DFT results

Task: estimate the DFT-PBEsol result for FeCaOTe (#11).
Answer: net magnetic moment 0.00 μB/atom